Simulation summary

[Sb(C$_{6}$H$_{4}$O$_{2}$)(OH)$_{4}$]⁻ in aqueous solution, octahedral, singlet, ligand bound by 2 phenolic O; ligand, in any protonation state: catecholate; ωB97M-V/SMD//B3LYP-D4 with no outer waters; Sb partial atomic charge (IAO): 2.38 e; intrinsic atomic orbital charge on the catecholate ligand: -1.21 e; average net charge per OH⁻ ligand from IAO population analysis: -0.54 e; IAO partial charge of the most positively charged hydrogen atom: 0.401 e